Task: estimate the r2SCAN+rVV10 result for Hf0.5Zr0.5O2 with the monoclinic P21/c structure and 12.5% cationic substitution by Ce (ε_xx = ε_yy = +2% referred to the polar phase's (001) plane, this phase's own lowest-energy orientation, one SQS realization, Hf14Zr14Ce4O64).
Answer: mean in-plane stress (positive if tensile) 0.4 GPa